First-principles data

Sn₄AuCs₅ (space group Cm) was studied in DFT (r2SCAN), where its density equals 4.11 g/cm³, its energy above competing phases equals 42 meV/atom and its cohesive energy equals 2.35 eV/atom.
CaLi₂GeO₄ (space group I-42m) was studied in DFT (r2SCAN), where its density equals 3.66 g/cm³, its energy above competing phases equals -15 meV/atom and its cohesive energy equals 5.01 eV/atom.